First-principles data

formula  space group  case  theory  remark  ω_max(Γ) [cm-1]
ZnIn2SiN4  I-42m  -  r2SCAN meta-GGA  without LO-TO splitting  782
BaSrCdAs2  Cmc2_1  -  DFT (PBEsol)  without LO-TO splitting  175
CaLaAsTe  R3m  on the lattice of CaLaAsSe  r²SCAN+D3(BJ)  without LO-TO splitting  237
ScCu2GaO4  P-3m1  under an applied pressure of 4 GPa  r2SCAN meta-GGA  without LO-TO splitting  778
PdAu2Zn2  R-3m  ε_biax = -1.5% in the (0001) plane, all other strains zero  MACE-MPA-0 (machine-learned potential)  without LO-TO splitting  173
ordered In0.25Ga0.75Te0.5S0.5  P3m1  applied [1-100]–[11-20] shear of +1.12%  rVV10  without LO-TO splitting  275
PdTl2F6  Fm-3m  -2.25% uniaxial strain along [110]  r2SCAN meta-GGA  without LO-TO splitting  592
NbW  Fd-3m  -3% [001] uniaxial strain, lateral dimensions fixed  HSE06 hybrid DFT  without LO-TO splitting  272
Ti5TaAl2C4  P3m1  -  SevenNet-l3i5 (machine-learned potential)  without LO-TO splitting  686
Sr2PbSnO6  P2_1/c  -  r2SCAN meta-GGA  without LO-TO splitting  673
HgGeS  P3m1  ε_biax = +2.4% in the (0001) plane, all other strains zero  rVV10  without LO-TO splitting  326
K2ThCu2S4  C2/m  at 1.5 GPa  DFT (PBEsol)  without LO-TO splitting  316